DFT results

Co$_{2}$Zr$_{5}$SiGe$_{3}$ (space group P3m1); PBEsol+SOC; net spin moment: 0.1 μ_B/atom
CH$_{3}$Cl (space group Cmc2$_{1}$), at 6 gigapascals; DFT-LDA; calculated band-gap energy: 4.7 eV